At the PBEsol + non-self-consistent spin-orbit coupling on rescaled r²SCAN geometries level, an unsupported 0.61-nm-thick nanosheet with (110) faces, made of Mo₃Al [Pm3̄n, cubic] (7 atomic layers thick, terminated on each side by Mo 0.87 Å above the next Al plane before relaxation, current in the [11̄0] direction at 300 K) (remark: not checked against measurements; functionals differ widely on its moments) shows a width-normalized ballistic conductance at ΔE_F = -0.2 eV of 3.60 G₀/nm, a width-normalized ballistic conductance at ΔE_F = -0.1 eV of 3.84 G₀/nm, a width-normalized ballistic conductance at ΔE_F = +0.1 eV of 4.06 G₀/nm and a width-normalized ballistic conductance at ΔE_F = +0.2 eV of 3.59 G₀/nm.
At the RPBE on rescaled r²SCAN geometries level, an unsupported 1.44-nm-thick nanosheet with (110) faces, made of RuSi [Pm3̄m, cubic] (7-atomic-layer film with current flowing along [001] at 300 K) (remark: not checked against measurements) shows a ballistic conductance per unit width G/W of 12.9 G₀/nm, a ballistic conductance normalised to cross-sectional area of 0.686 ×10¹⁵ S/m², a ballistic conductance per unit area normalised by its bulk value of 1.54 and a ratio of electrical conductivity to that of the bulk for a common constant relaxation time of 1.09.
According to PBEsol on rescaled r²SCAN geometries, an unsupported 0.41-nm-thick nanosheet with (112) faces, made of Pt₂Si [I4/mmm, tetragonal] (2-atomic-layer film with current flowing along [111̄] at 300 K) (remark: not checked against measurements) has a ballistic conductance per unit width G/W of 5.93 G₀/nm, a ballistic conductance normalised to cross-sectional area of 1.13 ×10¹⁵ S/m², a ballistic conductance per unit area normalised by its bulk value of 1.39 and a ratio of electrical conductivity to that of the bulk for a common constant relaxation time of 0.989.
According to DFT-r2SCAN, an unsupported 1.13-nm-thick nanosheet with (112̄0) faces, made of MoP [P6̄m2, hexagonal] (slab of 7 atomic layers, ordered H adlayer (5.6 atoms/nm²) on the top surface, 300 K, transport along [0001]) (remark: not checked against measurements; magnetic here, unlike the bulk, perhaps spuriously; functionals differ widely on its moments) has a width-normalized ballistic conductance at ΔE_F = -0.2 eV of 7.17 G₀/nm, a width-normalized ballistic conductance at ΔE_F = -0.1 eV of 6.74 G₀/nm, a width-normalized ballistic conductance at ΔE_F = +0.1 eV of 6.62 G₀/nm and a width-normalized ballistic conductance at ΔE_F = +0.2 eV of 7.44 G₀/nm.
According to PBEsol + non-self-consistent spin-orbit coupling on rescaled r²SCAN geometries, an unsupported 0.7-nm-thick nanosheet with (100) faces, made of Ru₂Si [Pnma, orthorhombic] (16 atomic layers thick, terminated on each side by Ru 0.18 Å above the next Si plane before relaxation, current in the [010] direction at 300 K) (remark: not checked against measurements; functionals differ widely on its moments) has a width-normalized ballistic conductance at ΔE_F = -0.2 eV of 7.28 G₀/nm, a width-normalized ballistic conductance at ΔE_F = -0.1 eV of 6.76 G₀/nm, a width-normalized ballistic conductance at ΔE_F = +0.1 eV of 6.95 G₀/nm and a width-normalized ballistic conductance at ΔE_F = +0.2 eV of 5.66 G₀/nm.
According to RPBE on rescaled r²SCAN geometries, an unsupported 0.75-nm-thick nanosheet with (100) faces, made of OsAl [Pm3̄m, cubic] (thickness 5 atomic layers, two Al-terminated surfaces, T = 300 K, I ∥ [010]) (remark: not checked against measurements) has a ballistic conductance per unit width G/W of 5.64 G₀/nm, a ballistic conductance normalised to cross-sectional area of 0.576 ×10¹⁵ S/m², a ballistic conductance per unit area normalised by its bulk value of 0.467 and a ratio of electrical conductivity to that of the bulk for a common constant relaxation time of 0.412.
At the RPBE on rescaled r²SCAN geometries level, an unsupported 0.39-nm-thick nanosheet with (001) faces, made of W₂N [I4₁/amd, tetragonal] (6-layer slab, W termination on both surfaces, cleavage plane 0.14 Å above the next N plane, 300 K, transport along the higher-conductance in-plane ⟨100⟩ direction) (remark: not checked against measurements) shows a width-normalized ballistic conductance at ΔE_F = -0.2 eV of 3.32 G₀/nm, a width-normalized ballistic conductance at ΔE_F = -0.1 eV of 3.40 G₀/nm, a width-normalized ballistic conductance at ΔE_F = +0.1 eV of 5.55 G₀/nm and a width-normalized ballistic conductance at ΔE_F = +0.2 eV of 5.87 G₀/nm.
At the DFT-r2SCAN level, an unsupported 1.28-nm-thick nanosheet with (001) faces, made of RhSi [Pnma, orthorhombic] (16 atomic layers thick, terminated on each side by Si 0.93 Å above the next Rh plane before relaxation, current in the [100] direction at 300 K) (remark: not checked against measurements) shows a width-normalized ballistic conductance at ΔE_F = -0.2 eV of 2.70 G₀/nm, a width-normalized ballistic conductance at ΔE_F = -0.1 eV of 2.63 G₀/nm, a width-normalized ballistic conductance at ΔE_F = +0.1 eV of 3.35 G₀/nm and a width-normalized ballistic conductance at ΔE_F = +0.2 eV of 3.84 G₀/nm.
According to RPBE on rescaled PBEsol geometries, a free-standing 1.1 nm thick (11-20) film of Co [P63/mmc] (9 atomic layers, 300 K, current along [1-100]) (remark: not checked against measurements; a lower magnetic state may have been missed) has a ballistic conductance per unit width G/W of 11.0 G₀/nm, a ballistic conductance normalised to cross-sectional area of 0.755 ×10¹⁵ S/m², a ballistic conductance per unit area normalised by its bulk value of 0.729, a ratio of electrical conductivity to that of the bulk for a common constant relaxation time of 0.755 and a majority-spin ballistic conductance fraction G_maj/(G_maj + G_min) of 60 %.
At the RPBE on rescaled r²SCAN geometries level, an unsupported 1.93-nm-thick nanosheet with (0001) faces, made of Al₃Ir [P6₃/mmc, hexagonal] (15 atomic planes, both surfaces ending in Al 1.32 Å above the adjacent Al/Ir plane as cut, [11̄00] transport direction, at 300 K) (remark: not checked against measurements) shows a width-normalized ballistic conductance at ΔE_F = -0.2 eV of 8.92 G₀/nm, a width-normalized ballistic conductance at ΔE_F = -0.1 eV of 8.41 G₀/nm, a width-normalized ballistic conductance at ΔE_F = +0.1 eV of 8.63 G₀/nm and a width-normalized ballistic conductance at ΔE_F = +0.2 eV of 8.32 G₀/nm.
According to RPBE on rescaled r²SCAN geometries, an unsupported 0.44-nm-thick nanosheet with (100) faces, made of OsSi [Pm3̄m, cubic] (thickness 3 atomic layers, two Si-terminated surfaces, T = 300 K, I ∥ [010]) (remark: not checked against measurements) has a width-normalized ballistic conductance at ΔE_F = -0.2 eV of 5.94 G₀/nm, a width-normalized ballistic conductance at ΔE_F = -0.1 eV of 4.84 G₀/nm, a width-normalized ballistic conductance at ΔE_F = +0.1 eV of 4.65 G₀/nm and a width-normalized ballistic conductance at ΔE_F = +0.2 eV of 4.43 G₀/nm.
At the DFT-r2SCAN level, an unsupported 0.23-nm-thick nanosheet with (100) faces, made of ZrN [Fm3̄m, cubic] (1 monolayer, 300 K, transport along [001]) (remark: not checked against measurements; magnetic here, unlike the bulk, perhaps spuriously; functionals differ widely on its moments; another spin state competes) shows a width-normalized ballistic conductance at ΔE_F = -0.2 eV of 1.74 G₀/nm, a width-normalized ballistic conductance at ΔE_F = -0.1 eV of 1.74 G₀/nm, a width-normalized ballistic conductance at ΔE_F = +0.1 eV of 2.20 G₀/nm and a width-normalized ballistic conductance at ΔE_F = +0.2 eV of 2.32 G₀/nm.
According to RPBE on rescaled r²SCAN geometries, an unsupported 0.71-nm-thick nanosheet with (111) faces, made of Ag [Fm3̄m, cubic] (slab of 3 atomic layers, ordered H adlayer (6.9 atoms/nm²) on the top surface, 300 K, transport along [12̄1]) (remark: not checked against measurements) has a width-normalized ballistic conductance at ΔE_F = -0.2 eV of 5.58 G₀/nm, a width-normalized ballistic conductance at ΔE_F = -0.1 eV of 5.46 G₀/nm, a width-normalized ballistic conductance at ΔE_F = +0.1 eV of 5.63 G₀/nm and a width-normalized ballistic conductance at ΔE_F = +0.2 eV of 6.36 G₀/nm.
According to PBEsol + non-self-consistent spin-orbit coupling on rescaled r²SCAN geometries, an unsupported 1.1-nm-thick nanosheet with (0001) faces, made of NbSi₂ [P6₂22, hexagonal] (5-atomic-layer film with current flowing along [112̄0] at 300 K) (remark: not checked against measurements) has a ballistic conductance per unit width G/W of 8.04 G₀/nm, a ballistic conductance normalised to cross-sectional area of 0.570 ×10¹⁵ S/m², a ballistic conductance per unit area normalised by its bulk value of 1.58 and a ratio of electrical conductivity to that of the bulk for a common constant relaxation time of 1.07.
At the DFT-r2SCAN level, an unsupported 2.25-nm-thick nanosheet with (010) faces, made of TiSi₂ [Cmcm, orthorhombic] (16 atomic layers thick, terminated on each side by Si 1.99 Å above the next Ti plane before relaxation, current in the [001] direction at 300 K) (remark: not checked against measurements) shows a width-normalized ballistic conductance at ΔE_F = -0.2 eV of 14.2 G₀/nm, a width-normalized ballistic conductance at ΔE_F = -0.1 eV of 13.4 G₀/nm, a width-normalized ballistic conductance at ΔE_F = +0.1 eV of 13.3 G₀/nm and a width-normalized ballistic conductance at ΔE_F = +0.2 eV of 12.9 G₀/nm.
According to DFT-r2SCAN, a free-standing 5.1 nm thick (0001) film of Ti [P63/mmc] (22 atomic layers, 300 K, current along [11-20]) (remark: not checked against measurements; magnetic here, unlike the bulk, perhaps spuriously; functionals differ widely on its moments) has a ballistic conductance per unit width G/W of 38.6 G₀/nm, a ballistic conductance normalised to cross-sectional area of 0.587 ×10¹⁵ S/m², a ballistic conductance per unit area normalised by its bulk value of 0.958, a ratio of electrical conductivity to that of the bulk for a common constant relaxation time of 0.898 and a ballistic conductance fraction max(G↑, G↓)/(G↑ + G↓) of 50 %.
At the PBEsol on rescaled r²SCAN geometries level, an unsupported 1.16-nm-thick nanosheet with (111) faces, made of TiAl [P4/mmm, tetragonal] (slab of 5 atomic layers, T = 300 K, current in the [112̄] direction, Miller indices based on the 4-atom cell) (remark: not checked against measurements) shows a width-normalized ballistic conductance at ΔE_F = -0.2 eV of 8.06 G₀/nm, a width-normalized ballistic conductance at ΔE_F = -0.1 eV of 7.80 G₀/nm, a width-normalized ballistic conductance at ΔE_F = +0.1 eV of 7.19 G₀/nm and a width-normalized ballistic conductance at ΔE_F = +0.2 eV of 7.54 G₀/nm.
According to RPBE on rescaled r²SCAN geometries, a free-standing 0.68 nm thick (100) film of HfN [Fm-3m] (3 atomic layers, 300 K, current along [011]) (remark: not checked against measurements) has a ballistic conductance per unit width G/W of 8.37 G₀/nm, a ballistic conductance normalised to cross-sectional area of 0.949 ×10¹⁵ S/m², a ballistic conductance per unit area normalised by its bulk value of 0.839 and a ratio of electrical conductivity to that of the bulk for a common constant relaxation time of 0.692.
At the DFT-r2SCAN level, an unsupported 0.44-nm-thick nanosheet with (110) faces, made of Ru₂Al₃ [I4/mmm, tetragonal] (2-atomic-layer film with current flowing along [11̄1̄] at 300 K) (remark: not checked against measurements; magnetic here, unlike the bulk, perhaps spuriously; functionals differ widely on its moments) shows a ballistic conductance per unit width G/W of 4.05 G₀/nm, a ballistic conductance normalised to cross-sectional area of 0.722 ×10¹⁵ S/m², a ballistic conductance per unit area normalised by its bulk value of 2.21, a ratio of electrical conductivity to that of the bulk for a common constant relaxation time of 1.95 and a majority-spin ballistic conductance fraction G_maj/(G_maj + G_min) of 44 %.
At the DFT-r2SCAN level, an unsupported 0.7-nm-thick nanosheet with (110) faces, made of Nb [Im3̄m, cubic] (slab of 3 atomic layers, ordered O adlayer (6.4 atoms/nm²) on the top surface, 300 K, transport along [001]) (remark: not checked against measurements) shows a width-normalized ballistic conductance at ΔE_F = -0.2 eV of 10.9 G₀/nm, a width-normalized ballistic conductance at ΔE_F = -0.1 eV of 11.6 G₀/nm, a width-normalized ballistic conductance at ΔE_F = +0.1 eV of 10.6 G₀/nm and a width-normalized ballistic conductance at ΔE_F = +0.2 eV of 10.5 G₀/nm.
According to DFT-r2SCAN, an unsupported 1.22-nm-thick nanosheet with (101) faces, made of Al₃Zr [I4/mmm, tetragonal] (D0_23 structure, 25-layer slab, both surfaces Al-terminated, cut plane 0.49 Å above the next Al layer, T = 300 K, current along [010]) (remark: not checked against measurements) has a width-normalized ballistic conductance at ΔE_F = -0.2 eV of 6.92 G₀/nm, a width-normalized ballistic conductance at ΔE_F = -0.1 eV of 6.84 G₀/nm, a width-normalized ballistic conductance at ΔE_F = +0.1 eV of 5.21 G₀/nm and a width-normalized ballistic conductance at ΔE_F = +0.2 eV of 5.07 G₀/nm.
At the RPBE on rescaled r²SCAN geometries level, an unsupported 0.17-nm-thick nanosheet with (010) faces, made of PdSi [Pnma, orthorhombic] (1 monolayer, 300 K, transport along [100]) (remark: not checked against measurements; as cut, the layer is separate chains rather than a bonded sheet; partly reconstructed from the ideal cut) shows a width-normalized ballistic conductance at ΔE_F = -0.2 eV of 2.46 G₀/nm, a width-normalized ballistic conductance at ΔE_F = -0.1 eV of 2.10 G₀/nm, a width-normalized ballistic conductance at ΔE_F = +0.1 eV of 1.15 G₀/nm and a width-normalized ballistic conductance at ΔE_F = +0.2 eV of 1.19 G₀/nm.
According to RPBE on rescaled r²SCAN geometries, an unsupported 0.24-nm-thick nanosheet with (110) faces, made of ScAl [Pm3̄m, cubic] (1 monolayer, 300 K, transport along [001]) (remark: not checked against measurements; the relaxation wasn't fully converged) has a width-normalized ballistic conductance at ΔE_F = -0.2 eV of 4.79 G₀/nm, a width-normalized ballistic conductance at ΔE_F = -0.1 eV of 4.51 G₀/nm, a width-normalized ballistic conductance at ΔE_F = +0.1 eV of 3.73 G₀/nm and a width-normalized ballistic conductance at ΔE_F = +0.2 eV of 3.48 G₀/nm.
According to RPBE on rescaled r²SCAN geometries, a free-standing 1.19 nm thick (111) film of Au [Fm-3m] (5 atomic layers, with 6.8 Cl atoms/nm² adsorbed in an ordered layer on the top face, 300 K, current along [1-21]) (remark: not checked against measurements; the adsorbed atoms are so close that they probably repel and overlap) has a width-normalized ballistic conductance at ΔE_F = -0.2 eV of 10.9 G₀/nm, a width-normalized ballistic conductance at ΔE_F = -0.1 eV of 11.2 G₀/nm, a width-normalized ballistic conductance at ΔE_F = +0.1 eV of 11.0 G₀/nm and a width-normalized ballistic conductance at ΔE_F = +0.2 eV of 10.6 G₀/nm.
According to RPBE on rescaled r²SCAN geometries, an unsupported 0.59-nm-thick nanosheet with (001) faces, made of TaAs [I4₁md, tetragonal] (4 atomic planes, different top and bottom terminations (top: Ta), ordered array of 8.4 F adatoms per nm² on the upper surface, at 300 K, current flow in the poorer-conducting in-plane ⟨100⟩ direction) (remark: not checked against measurements) has a width-normalized ballistic conductance at ΔE_F = -0.2 eV of 3.51 G₀/nm, a width-normalized ballistic conductance at ΔE_F = -0.1 eV of 3.44 G₀/nm, a width-normalized ballistic conductance at ΔE_F = +0.1 eV of 3.47 G₀/nm and a width-normalized ballistic conductance at ΔE_F = +0.2 eV of 2.74 G₀/nm.
At the PBEsol on rescaled r²SCAN geometries level, an unsupported 1.14-nm-thick nanosheet with (110) faces, made of Cu [Fm3̄m, cubic] (slab of 9 atomic layers, ordered Cl adlayer (5.5 atoms/nm²) on the top surface, 300 K, transport along [11̄0]) (remark: not checked against measurements) shows a ballistic conductance per unit width G/W of 13.4 G₀/nm, a ballistic conductance normalised to cross-sectional area of 0.916 ×10¹⁵ S/m², a ballistic conductance per unit area normalised by its bulk value of 0.774, a ratio of electrical conductivity to that of the bulk for a common constant relaxation time of 0.592 and a fraction of the adsorbate-free film's ballistic conductance along the same lattice direction of 0.776.
According to RPBE on rescaled r²SCAN geometries, an unsupported 2.94-nm-thick nanosheet with (110) faces, made of MoSi₂ [I4/mmm, tetragonal] (slab of 13 atomic layers, ordered F adlayer (5.6 atoms/nm²) on the top surface, 300 K, transport along [11̄1̄]) (remark: not checked against measurements) has a ballistic conductance per unit width G/W of 7.63 G₀/nm, a ballistic conductance normalised to cross-sectional area of 0.199 ×10¹⁵ S/m², a ballistic conductance per unit area normalised by its bulk value of 1.37, a ratio of electrical conductivity to that of the bulk for a common constant relaxation time of 0.880 and a fraction of the adsorbate-free film's ballistic conductance along the same lattice direction of 0.897.
According to PBEsol on rescaled r²SCAN geometries, a free-standing 1.24 nm thick (100) film of CoSi2 [Fm-3m] (9 atomic layers, both faces Si-terminated, with 7.1 O atoms/nm² adsorbed in an ordered layer on the top face, 300 K, current along [001]) (remark: not checked against measurements) has a ballistic conductance per unit width G/W of 9.37 G₀/nm, a ballistic conductance normalised to cross-sectional area of 0.586 ×10¹⁵ S/m², a ballistic conductance per unit area normalised by its bulk value of 0.727, a ratio of electrical conductivity to that of the bulk for a common constant relaxation time of 0.453, a majority-spin ballistic conductance fraction G_maj/(G_maj + G_min) of 51 % and a fraction of the adsorbate-free film's ballistic conductance along the same lattice direction of 0.629.
At the RPBE on rescaled r²SCAN geometries level, an unsupported 2.95-nm-thick nanosheet with (001) faces, made of NbAs [I4₁md, tetragonal] (20 atomic planes, different top and bottom terminations (top: Nb), ordered array of 8.3 O adatoms per nm² on the upper surface, at 300 K, current flow in the poorer-conducting in-plane ⟨100⟩ direction) (remark: not checked against measurements) shows a ballistic conductance per unit width G/W of 6.29 G₀/nm, a ballistic conductance normalised to cross-sectional area of 0.164 ×10¹⁵ S/m², a ballistic conductance per unit area normalised by its bulk value of 3.07, a ratio of electrical conductivity to that of the bulk for a common constant relaxation time of 2.64 and a fraction of the adsorbate-free film's ballistic conductance along the same lattice direction of 0.825.
According to PBEsol + non-self-consistent spin-orbit coupling on rescaled r²SCAN geometries, an unsupported 1.14-nm-thick nanosheet with (001) faces, made of TaP [I4₁md, tetragonal] (8 atomic planes, different top and bottom terminations (top: Ta), ordered array of 9 N adatoms per nm² on the upper surface, at 300 K, current flow in the poorer-conducting in-plane ⟨100⟩ direction) (remark: not checked against measurements) has a width-normalized ballistic conductance at ΔE_F = -0.2 eV of 7.01 G₀/nm, a width-normalized ballistic conductance at ΔE_F = -0.1 eV of 6.46 G₀/nm, a width-normalized ballistic conductance at ΔE_F = +0.1 eV of 3.80 G₀/nm and a width-normalized ballistic conductance at ΔE_F = +0.2 eV of 3.08 G₀/nm.
According to DFT-r2SCAN, a free-standing 0.85 nm thick (01-12) film of Pt2Al3 [P-3m1] (12 atomic layers, 300 K, current along [01-1-1]) (remark: not checked against measurements) has a width-normalized ballistic conductance at ΔE_F = -0.2 eV of 3.84 G₀/nm, a width-normalized ballistic conductance at ΔE_F = -0.1 eV of 3.72 G₀/nm, a width-normalized ballistic conductance at ΔE_F = +0.1 eV of 3.07 G₀/nm and a width-normalized ballistic conductance at ΔE_F = +0.2 eV of 2.62 G₀/nm.
At the PBEsol on rescaled r²SCAN geometries level, an unsupported 0.76-nm-thick nanosheet with (101̄0) faces, made of Ni₂Al₃ [P3̄m1, trigonal] (thickness 7 atomic layers, two Al-terminated surfaces, T = 300 K, I ∥ [12̄10]) (remark: not checked against measurements) shows a ballistic conductance per unit width G/W of 4.57 G₀/nm, a ballistic conductance normalised to cross-sectional area of 0.464 ×10¹⁵ S/m², a ballistic conductance per unit area normalised by its bulk value of 0.779 and a ratio of electrical conductivity to that of the bulk for a common constant relaxation time of 0.618.